## amorphous ZrO2 on amorphous Al2O3, O atom (bonded to 3 Al at 1.72 to 1.88 Å; 1.8 Å from the defect's centre; 3.2 Å into the amorphous Al2O3 from the interface) at an O vacancy (charge +2; 2.0 Å into the amorphous Al2O3 from the interface) in a stack
r²SCAN ΔSCF on HSE06 geometries results
remark: atoms' shifts narrowly missed their lab check; one small model of the interface; includes a wider rearrangement of the stack; includes this model's interface dipole
O 1s binding energy shift relative to the average inside the defect-free amorphous ZrO2: 1.56 eV

## hexagonal La2O3 (P-3m1), F on O's site next to Zr on La's site, charge +2, on the O site with 6 La at 2.73 Å, atom: O with 1 Zr at 2.17 Å, 4 La at 2.70 to 2.88 Å and 2 O at 2.76 to 2.80 Å, 2.2 Å from the defect
PBEsol ΔSCF on r²SCAN geometries results
remark: such values missed their lab check
oxygen 1s core-electron binding energy minus its value at the same site in the defect-free lattice: 0.47 eV
O 1s core-level shift with respect to the site-averaged pristine bulk value: 0.21 eV

## all-amorphous SiO2-on-InGaZnO4 stack, O atom (bonded to 1 Ga at 1.94 Å and 3 Zn at 1.98 to 2.09 Å; 2.9 Å from the defect's centre; 2.2 Å into the amorphous InGaZnO4 from the interface) at interstitial O (charge -2; 1.8 Å into the amorphous InGaZnO4 from the interface) in a stack
HSE06 ΔSCF results
remark: atoms' shifts narrowly missed their lab check; one small model of the interface; includes a wider rearrangement of the stack
O 1s binding energy shift with respect to the same atom without the defect: -0.53 eV

## amorphous In-Ga-Zn oxide (In:Ga:Zn = 1:2:1), O atom (neighbours Ga at 1.88 Å (which has 4 O), Zn at 2.00 Å (4 O), Zn at 2.06 Å (4 O), In at 2.37 Å (7 O)), defect-free, quenched sample 5
LAK ΔSCF on r²SCAN geometries results
remark: not checked against measurements; a learned potential made the glass
ΔEB(O 1s) with respect to the pristine-film O average: -0.30 eV